At the r2SCAN+rVV10 level, CoCd4Po5 (space group I-4) shows a sizes of spin moments (with spin-orbit coupling, Co) of 2.27 μB.

At the r2SCAN+rVV10 level, KAmGeS4 (space group P2_1) shows a sizes of spin moments (with spin-orbit coupling, Am) of 5.68 μB and a net spin moment (with spin-orbit coupling) of 5.85 μB per formula unit.

According to r²SCAN, Ta8Mn (space group I4/mmm) has a sizes of spin moments (with spin-orbit coupling, Mn) of 2.93 μB and a net spin moment (with spin-orbit coupling) of 1.92 μB per formula unit.

According to r²SCAN, U2Co3Ge (space group P63/mmc) has a sizes of spin moments (with spin-orbit coupling, U) of 0.82 μB and a sizes of spin moments (with spin-orbit coupling, Co) of 0.58 μB.